DFT results

Within r2SCAN, hexagonal ruthenium antimonide Ru3Sb [P6_3/mmc, #194] (remark: doubtful) is found to have a volume of 15.1 Å^3/atom.

Within HSE06, orthorhombic AsCs2PSi [Ima2, #46] is found to have a volume of 35.1 Å^3/atom.

Within HISS, tetragonal intermetallic Hg4RhNi [I4/mmm, #139] is found to have a DOS near EF (about ±0.4 eV) of 0.299 states/eV per atom.

trigonal zirconium vanadium indium carbide ZrV3In2C2 [P3m1, #156] was studied in HSE06, where its DOS near EF (about ±0.2 eV) equals 0.427 states/eV per atom.